Calculations on Zn on Hf's site near the interface of amorphous HfO2 on amorphous InGa3Zn2O8 (1.3 Å into the amorphous HfO2 from interface 2, at a site bonded to 6 O) with TASK (remark: one site in one model; shallow levels aren't counted) yield a stable charge with the Fermi level at the VBM of amorphous InGa3Zn2O8 of 2 e and a stable charge with the Fermi level at the CBM of amorphous InGa3Zn2O8 of -2 e.